First-principles data

DD-r²SCANH gives Li2LaBiSe4 (space group P2/m) a calculated largest energy gap near the Fermi level of 2.226 eV and a calculated ε(lowest unoccupied) − ε(highest occupied) of 2.226 eV.

AM05 gives neutral zinc on the nitrogen site in zinc titanium nitride ZnTiN2 (space group #122) (vs. pure elements, 40 atoms/cell) (remark: doubtful: it includes the strain energy of another functional's geometry) an energy of formation of 5.9 eV.

HSE06 predicts that a neutral Cr vacancy in a sheet of LiCrBr4 (36-atom cell) has an electron affinity of 7.1 eV.

SevenNet-l3i5 (machine-learned potential) predicts that In3Al2GaAs3Sb3 (space group #157) has an enthalpy of formation of -0.2 eV/atom.

r2SCAN predicts that Ag2CuAl2 (space group R3m) has a cell volume per atom of 16 Å³ per atom.

rVV10 gives a sheet of CaS2O6 (space group R3) (1 layer) a calculated band gap of 5.5 eV.

GW (G0W0@r²SCAN) gives In4Se3S (space group Pm) a calculated minimum direct energy gap of 1.524 eV.

OFR2 gives iridium-site ruthenium (site 1 of 3) in La2Ir4InGa3 intermetallic (space group #115) (Ru doping level: 5%) a DOS within ~0.4 eV of EF of 0.481 states/eV per atom.

WC predicts that a (110) slab of gold indium antimonide AuInSb (space group #216) (d_slab = 11.8 Å) has a surface formation energy of 0.6 J m-2.

MACE-MPA-0 (machine-learned potential) predicts that a (10-10) slab of strontium gold silicide SrAu6Si (space group #166) (d_slab = 7.7 Å) has a surface formation energy of 0.4 J m-2.

HSE06 gives a neutral Ga-on-Ag antisite in CaAg3Ga2 (space group P6/mmm) (36-atom cell) a DOS within ~0.4 eV of EF of 0.326 states/eV per atom.

HSE06 predicts that nitrogen-site carbon (site 3 of 3) in Ga4Al2N5P (space group #146) (site fraction 1/10) (remark: doubtful) has a calculated largest energy gap near the Fermi level of 2.239 eV, a net spin magnetization integrated over the cell of 0.000 μ_B and a maximum site-projected spin moment of 0.000 μ_B.